hydroxylated monoclinic HfO2 (-111) facet with 2.3 terminal OH and 2.3 μ-OH groups per nm², C atom (in C5H12CuSi; bonded to H, C, Si and Cu) of the adsorbed product of the step O-H* + Cu(hfac)(vtms) → O-Cu(vtms)* + Hhfac (vtms = vinyltrimethylsilane), coverage 0.76 per nm² / r2SCAN ΔSCF on r2SCAN+rVV10 geometries (remark: not checked against measurements; the product may have lower forms) / initial-state part of the C 1s shift (relative to C bonded to H, C, Si and Cu in gaseous Cu(hfac)(vtms)) 0.07 eV